r²SCAN+rVV10 run on Ag2CoGe2Te5 (Pc) finished: density = 7.16 g/cm³, energy above competing phases = 51 meV/atom, cohesive energy = 3.26 eV/atom, states at Fermi level = 0.08 per eV per atom
r2SCAN run on CaFe4C3 (P4/mmm) finished: volume = 11 Å³ per atom
HSE06 run on NaCaSb (P-62m) finished: computed band gap = 1.5 eV
r²SCAN+rVV10 run on Ac2O2Se (Pnma) finished: energy of formation = -3.3 eV per atom
r2SCAN run on ZrO(CO3) (P21/c) finished: net moment = 0.0 μB per atom
r2SCAN run on MgPdF5 (Cm) finished: largest atomic moment = 0.44 μB, magnetisation = 0.00 T
r2SCAN run on ZnSeI4 (I-4) finished: energy of formation = -0.3 eV per atom
r²SCAN+rVV10 run on MgZn2Be2Te5 (Pc) finished: density = 5.06 g/cm³, energy above competing phases = 34 meV/atom, cohesive energy = 3.12 eV/atom